Simulation summary

[PBEsol] Mg2Cd3Se5 (R-3m), +1.8% shear strain between [1-100] and [11-20]: frequency of the lowest Γ-point optical mode (negative values denote imaginary frequencies) = 32.87 cm-1
[HSE06] Cu1 Rh1 Sn1 Zr1 (F-43m, no. 216): ΔH_f = -0.72 eV atom⁻¹
[BEEF-vdW] Ag2 Hg1 S1 Se3 Si1 (Cm, no. 8): CBM effective mass = 0.13 m_0
[r²SCAN] I3 Rb2 Tl1 (Immm, no. 71), ε_biax = -0.75% in the (001) plane: volume = 47.9 Å3/atom